Calculations on As3 Bi4 Se1 in Pm with r2SCAN+rVV10 yield a formation enthalpy of -0.07 eV/atom.

With r2SCAN, we obtain for Li1 Sn3 in R-3m a formation enthalpy of -0.11 eV/atom.

Calculations on N35 Si14 Ta8 Tl1 W6 in P-6 with r2SCAN yield a formation enthalpy of -1.13 eV/atom.

With r2SCAN+rVV10, we obtain for Nb1 O3 Ra1 in Cmcm a formation enthalpy of -3.05 eV/atom.

Calculations on Ca1 Mn3 O8 Si2 in Pmn2_1 with r2SCAN+U yield a formation enthalpy of -2.76 eV/atom.

Calculations on O2 Te1 Y2 in I4/mmm with HSE06 yield a formation enthalpy of -3.14 eV/atom.

Calculations on alpha-Sr2Cu(BO3)2 with r2SCAN yield a formation enthalpy of -2.62 eV/atom.

With r2SCAN, we obtain for Ti2BC in Pmma a formation enthalpy of -0.93 eV/atom.